crystal, symmetry, system, method, remark, result
AlTiTaO₆, "P4₂nm, #102", -, DD-r2SCANH, -, calculated VBM–CBM gap 4.00 eV
Sc₂TaNbO₈, "Pnc2, #30", +1.2% (001) biaxial strain, PBEsol, -, harmonic average of the effective mass of holes over crystal directions 2.000 m_0; strain-induced change in total energy 3.273 meV/atom; average in-plane stress (tensile positive) 4.070 GPa
C₆Al₂Cl₁₀N₂S₄, "P-1, #2", -, r2SCAN+rVV10, -, ΔHf -0.66 eV per atom
WZrTiSe₆, "Cm, #8", -, r2SCAN+rVV10, -, ΔHf -1.02 eV per atom
MgZnGeO₄, "Cm, #8", -, r2SCAN, -, calculated VBM–CBM gap 2.59 eV
Cu4CdHgBr8, Amm2, -, PBEsol, without LO-TO splitting, highest-frequency Γ mode without LO–TO splitting 178 1/cm
Ag₂ZnGa₂S₅, "Cm, #8", "(001)-plane biaxial strain: -1.5%, cell clamped out of plane", WC, -, calculated minimum direct band gap 0.689 eV
Mn₆C, "P-31m, #162", -, MACE-MPA-0 (machine-learned potential), -, ΔHf -0.04 eV per atom